formula & symmetry & case & method & remark & result \\
\hline
Sc6IrAg5 & C2/m & neutral Sc-on-Ag antisite (site 2 of 3), 36-atom cell & PBEsol & - & N(E) within ~0.4 eV of E$_{F}$ 0.944 states/eV per atom \\
orthorhombic Cd$_{3}$O$_{8}$Sn$_{2}$Zn & Imm2, #44 & neutral $\mathrm{Cd_{Sn}}$ center, 28-atom supercell, referenced to the pure elements & PBEsol & - & formation energy 4.55 eV \\
rhombohedral GaPdSrZn & R3m, #160 & neutral $\mathrm{v_{Sr}}$ center, 32 atoms per supercell & HSE06 & - & N(E) within ~0.4 eV of E$_{F}$ 0.392 states/eV per atom \\
double perovskite Ba$_{2}$O$_{6}$OsY & - & (110) facet, film 5.9 angstroms in thickness & HSE06 & not the ground state & conduction band minimum below the vacuum level 2.61 eV \\
CsYbI3 & Pnma & (001) surface, 16.6 Å film & r²SCAN & - & VBM depth below vacuum 3.59 eV \\
trigonal Hg$_{2}$S$_{3}$TeZn$_{2}$ & P3m1, #156 & (11$\bar{2}$0) facet, film 6.1 angstroms in thickness & HISS & - & calculated band gap 2.52 eV \\
trigonal Au$_{2}$In$_{2}$Sn & P$\bar{3}$m1, #164 & $\mathrm{Ga_{Au}}$ center, 1 out of 12 & r²SCAN & - & lattice constant a 4.484 Å; unit-cell edge length c 6.848 Å; average of the 7 shortest interatomic distances from the doping site 2.903 Å; ΔV$_{atom}$/V$_{atom}$ 0.229 % \\
orthorhombic Ca$_{2}$MgS$_{2}$Te & Immm, #71 & - & SevenNet-0 (machine-learned potential) & - & formation energy from the elements -1.64 eV atom⁻¹ \\
tetragonal O$_{4}$TiV & I4$_{1}$md, #109 & - & PBEsol & - & frequency of the lowest Γ-point optical mode (negative values denote imaginary frequencies) 107.7 cm-1 \\
TiCu4 & I4/m & - & HSE06 & - & N(E) within ~0.4 eV of E$_{F}$ 0.394 states/eV per atom \\
orthorhombic Ag$_{2}$Al$_{8}$Cu$_{3}$ & Cmmm, #65 & - & MACE-MPA-0 (machine-learned potential) & - & Voigt–Reuss–Hill shear modulus 25.39 GPa; polycrystalline Young's modulus (Hill) 69.40 GPa; Poisson's ratio (Hill) 0.367; aggregate compressional wave velocity V$_{P}$ 5.035 km s⁻¹; isotropic aggregate V$_{S}$ 2.308 km s⁻¹; θ$_{D}$ from elastic constants 303.1 K \\
monoclinic Cu$_{2}$F$_{2}$H$_{3}$KO$_{8}$P$_{2}$ & C2/m, #12 & neutral $\mathrm{v_{O}}$ center (site 1 of 3), 36-atom supercell, referenced to the pure elements & r²SCAN & doubtful: the run may have ended in a false, metastable or unconverged electronic or spin state & formation energy 3.44 eV \\